Simulation summary

| Formula | Symmetry | Theory | Theoretical maximum gap around the Fermi energy [eV] | Theoretical electronic gap between occupied and empty levels [eV] |
|---|---|---|---|---|
| Al2Bi2Cl8Cu2S3 | #176 | PBE+D3(BJ) | 1.248 | 1.248 |